Calculated properties

Compound; Symmetry; Case; Functional; Remark; Pair binding energy (negative = bound) [eV]
In4Al7GeAs10Sb2; Pm, monoclinic; closely spaced dopants; HSE06 hybrid DFT; doubtful: it includes the strain energy of another functional's geometry; -0.026
Mg3Pb12Te2S10Se3; Cm, monoclinic; pair arrangement: intermediate; r2SCAN meta-GGA; -; -0.028
Ti2TaNbAl10Hg2; P4mm, tetragonal; pair arrangement: intermediate; HISS+SOC; doubtful: it includes the strain energy of another functional's geometry; -0.605
Nb9Te16Se2; Cm, monoclinic; far configuration; SCAN+rVV10; doubtful: it includes the strain energy of another functional's geometry; -0.107
In6Ga12As3Bi2Sb13; P31m, trigonal; pair arrangement: intermediate; PET-MAD-S 1.6 (machine-learned potential); -; -0.039
Bi2Si3O8Br; P1, triclinic; pair arrangement: intermediate; r2SCAN meta-GGA; doubtful: the cells may be in different spin or electronic states, so their differences needn't come from the stated change; -4.384
Ti11PbAl4O2; Pm, monoclinic; far configuration; r2SCAN meta-GGA; -; -0.424
Zn2Pt19Ag15; P1, triclinic; closely spaced dopants; r2SCAN meta-GGA; doubtful: the reference from which the result counts may be unsound; -0.245
Ti8PbO9; R3m, rhombohedral; far configuration; HISS; doubtful: it includes the strain energy of another functional's geometry; -0.636
Ti4RuIr7Al4; C2/m; close pair; SOGGA; doubtful: it includes the strain energy of another functional's geometry; 0.016
Ga6Al9As2P10Sb3; C2, monoclinic; closely spaced dopants; r2SCAN meta-GGA; doubtful: the reference from which the result counts may be unsound; 0.049
ZrSc7Pt4Zn2; Cm, monoclinic; pair arrangement: intermediate; HISS; doubtful: it includes the strain energy of another functional's geometry; -0.230
Mg7ReC12; Cm; far pair; HISS; doubtful: it includes the strain energy of another functional's geometry; -1.627
In3Ga9Al12Ge2As22; P1; close pair; HSE06 hybrid DFT; doubtful: it includes the strain energy of another functional's geometry; -0.823
Fe8Al5ZnGe2; I4mm, tetragonal; pair arrangement: intermediate; r2SCAN meta-GGA; doubtful: the cells may be in different spin or electronic states, so their differences needn't come from the stated change; 0.589
PtAu5Sn6Sb6; P1, triclinic; pair arrangement: intermediate; r2SCAN meta-GGA; doubtful: the reference from which the result counts may be unsound; -0.115